Compound; Space group; Case; Functional; Remark; Result
gaseous Co(C2Me2)(CO)2(NO); -; name: (2-butyne)dicarbonyl(nitrosyl)cobalt; binary-encounter-Bethe (BEB) theory on Hartree-Fock orbitals with an ωB97M-V threshold; "not checked against measurements; its ionization threshold is unsure; spin-contaminated"; "electron-impact total ionization cross section (TICS) at 8 eV 0.0774 Å²; electron-impact total ionization cross section (TICS) at 10 eV 0.533 Å²; electron-impact total ionization cross section (TICS) at 12 eV 1.08 Å²; electron-impact total ionization cross section (TICS) at 15 eV 2.15 Å²; electron-impact total ionization cross section (TICS) at 20 eV 4.86 Å²; electron-impact total ionization cross section (TICS) at 30 eV 10.7 Å²"
amorphous In-Ga-O with In:Ga = 2:1; -; "O atom (bonded to 3 In; 2.88 Å from the defect) at an O vacancy holding one H (charge -1; as H on metal; the missing O was bonded to 2 In and 1 Ga; nearest metals Ga at 1.8 Å, In at 2.0 Å, In at 2.4 Å, In at 3.4 Å and In at 3.5 Å)"; r²SCAN; "such values missed their lab check; a learned potential made the glass; it may ionize in a larger cell; metals trap two of the electrons, and in HSE06 such forms are almost never as stable as charge +1; includes a lasting rearrangement of the glass"; "electric quadrupole coupling constant C_Q of the O-17 nucleus 4.89 MHz; EFG tensor asymmetry 0.24"
monoclinic hafnium oxide; P21/c, no. 14; Li_i-In_Hf complex, in its lowest form at each charge; HSEsol; not checked against measurements; "(1+/0) thermodynamic transition level above the valence band edge 0.28 eV; pressure coefficient of the (+1/0) transition level relative to the valence band maximum -3 meV/GPa; ∂(E_CBM − ε(+1/0))/∂P 14 meV/GPa"
zircon-type hafnium silicate; -; Mn_Hf, charge +1, spin 2, about Cs symmetry, nucleus: Mn with 6 O at 1.89 to 2.10 Å, part of the defect and with the most spin; HSE; the ground state is unsure; "N↑ − N↓ in the atom's Voronoi cell 3.115 electrons; s-projected spin magnetization within the atom's PAW sphere 0.017 electrons; PAW-sphere p spin population of the atom 0.028 electrons; integrated d spin density inside the atomic PAW sphere 3.064 electrons"
polar Pca2₁ phase of ZrO2 with 6.25 cat.% La and compensating vacancies on 1.56% of O sites; -; clamped to the polar phase's (001) plane at +3% biaxial strain, in its own lowest orientation, one quasi-random Zr30La2O63 cell; HSE06 on r2SCAN+rVV10 geometries; not checked against measurements; computed band gap (counting any defect levels) 4.96 eV
CH3CH2C(O)CHCCCH adsorbed on Ir(100); -; -; rev-vdW-DF2; -; "shortest C-Ir distance (adsorbate C, surface Ir) 2.03 Å; shortest O-Ir distance (adsorbate O, surface Ir) 2.00 Å; maximum C-C bond length within the adsorbate 1.53 Å; C–O bond length in the adsorbate 1.37 Å"
TiAlN2; I41/amd; Be migration by the interstitial mechanism, an ordered alloy; optB86b-vdW on r2SCAN geometries; not checked against measurements; "energy barrier for migration parallel to [001] 1.41 eV; migration barrier in all three dimensions 1.68 eV; transition-state solution energy of Be, highest saddle, vs. elemental bulk Be 5.56 eV"
AlN in the NaCl (B1) structure containing 25% beryllium and 25% titanium on the metal sites; -; stress-free, one quasi-random Al24Be12Ti12N48 cell; DFT-LDA; not checked against measurements; lattice parameter a 4.038 Å
gaseous IrCp(vtms)(CO); -; name: carbonyl(cyclopentadienyl)(vinyltrimethylsilane)iridium; PBE0-D3(BJ)//ωB97X-D3(BJ); "not checked against measurements; the ion is at best metastable"; anion VDE 1.52 eV
zirconium carbide; Fm-3m, no. 225; Bi_Zr, rich limits set by the pure elements or spontaneous vacancies, ignoring other compounds; PBEsol on r2SCAN geometries; not checked against measurements; "solution energy of Bi under Zr-rich conditions, relative to bulk Bi 6.80 eV; solution energy of Bi under C-rich conditions, relative to bulk Bi 5.83 eV"
Ta4N5; I4/m, no. 87; Be_Ta; optB86b-vdW on r2SCAN geometries; not checked against measurements; solution energy of Be relative to bulk Be and bulk Ta 1.51 eV
F-43m AlP with [Mg_Al] = 1.5×10²¹ cm⁻³ (6.25% of Al sites); -; periodic array of neutral dopants, at the undoped r2SCAN lattice, no spin-orbit coupling; r²SCAN; not checked against measurements; no. of itinerant holes per dopant atom 1
amorphous SrTiO3 with one added Ni atom; -; charge 0, mean over cells; r²SCAN; a learned potential made the glass; "Bader charge on the nickel (Ni) atom at the migration transition state 0.29 e; N↑ − N↓ at the saddle point of migration 0.0 μ_B; shortest interatomic distance to Ni at the migration transition state 1.86 Å; host strain energy at the saddle point of the hop 0.99 eV"
diffusion of the Ru self-interstitial along the coincidence interface of RuAl(110) with Ti-terminated TiN(111); -; matched at 13:21 surface cells, rotated by 11.3°, TiN strained by 1.7% and -1.2%; r²SCAN; "this method missed its lab check; an idealized interface"; "migration activation energy Ea,m parallel to [001] 1.10 eV; migration activation energy Ea,m parallel to [1-10] 1.10 eV; excess migration barrier over bulk for the easiest direction 1.02 eV; migration barrier in the easiest direction minus the bulk's, plus the segregation energy -0.53 eV"
CH2C(O)CHCCH adsorbed on the Al/Ru termination of RuAl(110); -; -; r2SCAN+rVV10//rev-vdW-DF2; "the same calculation in rev-vdW-DF2 missed its lab check; the slab's lower magnetic state isn't used"; formation energy relative to CH4(g), H2O(g) and H2(g) 5.26 eV
surface reaction Al(CH3)2Cl(ads) → Al(CH3)2(ads) + Cl(ads) on Al/Ir-terminated IrAl(110) with 15.6 Ir adatoms per nm²; -; 1.02 nm² cell; rev-vdW-DF2; "this method missed its lab check on clean surfaces' barriers; the barrier may be far too high, as the path may not begin at the reactant's lowest pose"; Ea,app (from the gas-phase reactant) -2.05 eV
fluorinated anatase TiO2(101), with 5.2 terminal F and 5.2 bridging F per nm²; -; "surface O atom (bonded to 2 Ti; 3.5 Å below the adsorbate-free surface's top heavy atom) beside intact adsorbed acetylacetone (enol), coverage 0.86 per nm²"; HSE06 ΔSCF on r2SCAN+rVV10 geometries; "its lab check passed, but had no case like this; a bond of the surface opens"; "O 1s binding energy (referenced to the vacuum level of the adsorbate-free surface, calibrated to one measured line) 537.17 eV; binding energy offset of the oxygen 1s photoemission peak from the substrate's own peak -0.37 eV"
Ni3Al; Pm-3m; Br trapped at a vacancy of Al, Br next to 12 Ni; r²SCAN; "not checked against measurements; run without spin, though r2SCAN would give the crystal moments; the small cell strains the interstitial, raising its energy"; "Eb of interstitial Br to the vacancy (no ZPE, Eb > 0 for attraction) 5.33 eV; interstitial Br–vacancy binding energy including zero-point energy (positive = attractive) 5.36 eV"
OsAl; Pm-3m, no. 221; gallium diffusion by exchange with a vacancy, on Os's site, paired with a vacancy of Os, rich limits set by the pure elements or spontaneous vacancies, ignoring other compounds; optB86b-vdW on r2SCAN geometries; "the same calculation in r2SCAN missed its lab check; an upper bound; diffusion in real samples may be far faster"; "diffusion activation energy at the equilibrium vacancy concentration under Os-rich conditions 4.08 eV; diffusion activation energy at the equilibrium vacancy concentration under Al-rich conditions 3.34 eV"
clean 2×1-reconstructed Si(001) surface; -; band of the Ge-H stretch of GeH2 bonded to Ge (one mode per cell) at the reacting site after the step Ge2H6(g) → Ge2H5* + H* (at the two atoms of one dimer (bare Ge and bare Ge)), 2.4 nm² cell; rev-vdW-DF2; the product may have lower forms; harmonic normal-mode frequency 1962 cm^-1
one Cl2 molecule on unsupported graphene containing a single-hexagon pore of six vacant sites; -; dissociated and chemisorbed; r2SCAN+rVV10; one such state, which may not be the lowest; "center-of-mass distance from the midplane of the sheet 0.33 Å; in-plane separation between the molecular center of mass (COM) and the center of the defect 0.06 Å; Bader charge of the molecule's atoms together -0.23 e; distance between the closest pair of molecule Cl and sheet C atoms 1.71 Å; Cl-Cl distance between the molecule's formerly bonded atoms 2.871 Å; maximum atomic displacement in the sheet 0.53 Å"
breaking of the Ge-Si bond in a cluster model of SiGe, GeH(SiH3)2-SiH3, on reaction with NH2O⁻ in the aqueous phase; -; 3 further explicit waters, etchant at 1 mol/L, an alternative to the lowest path found, direct path with no adduct; ωB97M-V/SMD//B3LYP-D4; "this method missed its lab check; ωB97M-V's barriers for Ge and SiGe are far above those from measured etch rates"; Gibbs free energy barrier at 25 °C (largest rise from the reactants or any preceding minimum) 137.9 kJ/mol
Si substituting for Sn in free-standing monolayer SnO; -; -; rev-vdW-DF2; "the same atoms are lower as another defect; such values missed their lab check"; "(1+/0) thermodynamic transition level above the valence band edge 1.50 eV; (1+/0) thermodynamic transition level below the conduction band edge 1.55 eV; CTL (+1/0) w.r.t. vacuum -4.08 eV; (0/1-) thermodynamic transition level above the valence band edge 2.70 eV; (0/1-) thermodynamic transition level below the conduction band edge 0.35 eV; CTL (0/-1) w.r.t. vacuum -2.88 eV"
amorphous In-Zn-O with In:Zn = 1:1; -; "O atom (bonded to 2 In and 2 Zn; to 1 In and 3 Zn without the defect; 1.90 Å from the defect) at an O vacancy with one H 3.6 Å away (charge -1; as H on metal; the missing O was bonded to 1 In and 3 Zn; the metals nearest to the vacant site are In at 2.0 Å, Zn at 2.1 Å, In at 2.4 Å, In at 2.6 Å and Zn at 3.1 Å)"; r²SCAN; "such values missed their lab check; a learned potential made the glass; it may ionize in a larger cell; metals trap two of the electrons, and in HSE06 such forms are almost never as stable as charge +1"; "electric quadrupole coupling constant C_Q of the O-17 nucleus 2.61 MHz; EFG tensor asymmetry 0.80"